- IrCo2NiSi4 (Pmmm): PET-OMat-S (machine-learned potential) bulk modulus 206 GPa
- Pt₇Co₂ (No. 69): DFT (r2SCAN) volume 14.5 Å³ per atom
- Hf2TiRuO8 (C2/m): PET-OMat-S (machine-learned potential) volume 11.8 Å³ per atom
- MoVSiC₃ (No. 156): hybrid DFT (HSE06) (remark: doubtful: it includes the strain energy of another functional's geometry) formation energy 0.20 eV per atom
- WMoO₆ (No. 99), uniaxial [110] strain of -2.4%: DFT (PBEsol) (remark: doubtful: two programs disagree under PBEsol) hole mass (harmonic mean over directions) 2.605 m_e, energy relative to the unstrained cell 11.88 meV/atom
- Ni₂PdCo₃Fe₂ (No. 65): DFT (r2SCAN) density of states within about 0.2 eV of the Fermi level 0.559 states/eV per atom, spin polarisation near the Fermi level -49.99 %, largest spin moment on one atom 3.116 μB, orbital moment of the most magnetic element 0.055 μB
- CdAl4P4Te (R3m), on the lattice of CdAl4P4Se: hybrid DFT (HSE06) calculated band gap 0.74 eV
- ScNiO3 (Pnma), no spin: DFT (r2SCAN) energy relative to the ferromagnetic start 262.1 meV per Ni atom
- Pd₂PtLi (No. 123), in the MgPtPd₂ lattice: DFT (r2SCAN) elastic constant C13 93.48 GPa, elastic constant C33 156.3 GPa, elastic constant C44 63.50 GPa, Poisson's ratio (Hill average) 0.319, longitudinal speed of sound in a polycrystal 3.835 km/s, transverse speed of sound in a polycrystal 1.977 km/s
- La₃CaTe₄ (No. 65): DFT (r2SCAN) calculated band gap 0.00 eV
- Al₄NiPtAgCu (No. 47): hybrid DFT (HSE06) density of states within about 0.2 eV of the Fermi level 0.175 states/eV per atom
- MoNb₂O₆ (No. 163): DFT (PBEsol) calculated band gap 0.00 eV
- RuNb₅ (No. 123), +1% biaxial strain parallel to (001): DFT (r2SCAN) volume 17.4 Å³ per atom
- Ru₂Mo (No. 12), uniaxial [100] strain of +1%: PET-OMat-S (machine-learned potential) energy relative to the unstrained cell 1.426 meV/atom, uniaxial stress, positive in tension 3.110 GPa
- W₂Zr₂N₃ (No. 12): DFT (r2SCAN) shortest distance from W to its first shell of neighbours 2.127 Å, longest distance from W to its first shell of neighbours 2.161 Å
- Sn₈Au₂Pd₃Cu (No. 6): optB86b-vdW density of states within about 0.4 eV of the Fermi level 0.360 states/eV per atom
- CF₂OS (No. 14), under biaxial strain of -2.25% in the (010) plane, other dimensions fixed: HSE06+D3 calculated smallest direct gap 4.969 eV
- Ni2In-type dicobalt germanide: PET-OMat-S (machine-learned potential) volume 11.6 Å³ per atom
- MoReTe4 (P-6m2): DFT-LDA density of states within about 0.2 eV of the Fermi level 0.603 states/eV per atom
- La₅PSb₄ (No. 139), +1.2% biaxial strain parallel to (001): DFT (r2SCAN) strain normal to the (001) plane -0.324 %
- RhAlCu2 (Pmm2): PET-OMAD-S (machine-learned potential) bulk modulus 159 GPa
- Zn₄BeMgS₆ (No. 8), uniaxial [100] strain of -1%: hybrid DFT (HSE06) volume 19.2 Å³ per atom
- HgCd3S4 (R3m): DFT (PBEsol) electron effective mass 0.06 electron masses
- AlB₄Sb₃As₂ (No. 160), uniaxial [112̄0] strain of +1.5%: MACE-MPA-0 (machine-learned potential) volume 18.3 Å³ per atom
- Cu₃Ag₃Co₂ (No. 38), [010], [001] shear strain component = +3%: DFT (PBEsol) mean distance to the nearest neighbour 2.523 Å, shortest distance from Ag to its first shell of neighbours 2.614 Å, longest distance from Ag to its first shell of neighbours 2.964 Å
- Mo₃Nb₅ (No. 123): DFT (r2SCAN) volume 17.0 Å³ per atom
- Ti4Ni4GeSi3 (Pm): DFT (PBEsol) lattice constant a 6.119 Å, lattice constant b 3.645 Å, lattice constant c 6.986 Å, density 6.214 g/cm³, mean distance to the nearest neighbour 2.386 Å, β of the conventional cell 90.27 °
- VTi₃B₄ (No. 8), uniaxial [100] strain of +0.75%: DFT (r2SCAN) longest distance from V to its first shell of neighbours 2.504 Å, mean transverse strain -0.135 %
- Ca₄SbBr₅ (No. 12), uniaxial [010] strain of +1.5%: DFT (PBEsol) electron effective mass 0.46 electron masses
- Sn₄CdMgO₆ (No. 6), -1% biaxial strain parallel to (001): r2SCAN+D3(BJ) volume 17.2 Å³ per atom
- Al₂CuTi₂ (No. 107), +2% biaxial strain parallel to (001): hybrid DFT (HSE06) calculated band gap 0.00 eV
- BAlPSb (Pmm2): DFT (PBEsol) volume 18.6 Å³ per atom